Computed values

| Crystal | Case | Functional | Remark | log10 of the defect diffusion coefficient in cm²/s for charge state +1 at 100 °C | log10 of the defect diffusion coefficient in cm²/s for charge state +1 at 200 °C | log10 of the defect diffusion coefficient in cm²/s for charge state +1 at 300 °C | log10 of the defect diffusion coefficient in cm²/s for charge state +1 at 400 °C |
|---|---|---|---|---|---|---|---|
| H_i in low-density a-InGaZnO4 (ρ = 5.24 g/cm³) | simulation cell of 168 atoms, sample ID 6 | DD-PBE0 + transition-state theory with r²SCAN prefactors | a learned potential made the glass; the activation energy is too high, to judge by measurements | -20.8 | -16.7 | -14.1 | -12.2 |